Calculated properties

Fe5Sb4 (space group I4/m), (110) slab, 13.1 Å thick layer by GGA-PBEsol → average DOS within approximately ±0.2 eV of the Fermi level 0.950 states/eV per atom, near-EF spin polarization -34.31 %, largest atomic spin magnetic moment 2.067 Bohr magnetons
IrSiTe (space group P2_1/c), (100) slab, 5.8 Å thick layer by revTPSS → ionisation energy 5.21 eV
HfPd8Al2 (space group Immm), (010) slab, 10.3 Å thick layer by HSE → vacuum work function 4.46 eV
V4Pd (space group Fmmm), (100) slab, 9.2 Å thick layer by r²SCAN → calculated band gap 0.00 eV
NbPd12Al3 (space group P4/mmm), Zn_{Pd} (site 2 of 5), Zn doping level: 4.17% by r²SCAN → average DOS within approximately ±0.4 eV of the Fermi level 0.359 states/eV per atom
Ti3VO8 (space group Immm) by r²SCAN → volume per atom 10.3 Å3/atom
La2Ir5Ni5 (space group Pmmm) by GGA-PBEsol → average DOS within approximately ±0.4 eV of the Fermi level 0.953 states/eV per atom
Se18S8I (space group P1), closely spaced dopants by HSE06+D3(BJ) (remark: doubtful: it includes the strain energy of another functional's geometry) → binding energy Eb of the defect pair (negative for attraction) -1.158 eV